Q: What does r2SCAN give for Co$_6$PdPtNi (Cm, #8) (remark: doubtful: it includes the strain energy of another functional's geometry)?
A: The ΔE$_{mix}$ vs. C2/m Co$_6$Pt$_2$Ni and C2/m Co$_6$Pd$_2$Ni is -1.508 meV atom⁻¹.